First-principles data

At the PBEsol on HSE06 geometries level, a vacancy–N defect pair (v_{C}–N_{C}) in 4H-SiC (4H polytype, charge 0, spin 1/2, on the hexagonal site of C and the quasi-cubic site of C, about Cs symmetry, nucleus: Si with 4 C at 1.88 to 1.91 Å, 3.11 Å from the atom with the most spin, mean of 2 alike) (remark: the isotropic part lacks core polarization) shows a ²⁹Si isotropic hf coupling (Axx + Ayy + Azz)/3 of -10.9 MHz and an anisotropic ²⁹Si hyperfine constant b (A∥ = a + 2b) of -0.93 MHz.